N vacancy near the SiO2/Al0.25Ga0.75N interface, polar faces of Al0.25Ga0.75N, 5.9 Å into the Al0.25Ga0.75N from interface 2, the N face, (000-1), of Al0.25Ga0.75N against SiO2, total charge +1, reaction: the N vacancy + H2 → 2 H on its cations; HISS + transition-state theory with a kT/h prefactor (remark: one path at one site in one model; the H2 is bound to the site; not checked against measurements); log10 of the reverse-reaction rate per second with zero-point vibrational energy correction, 125 °C: -18.6; log10 of the reverse-reaction rate per second with zero-point vibrational energy correction, 400 °C: -5.5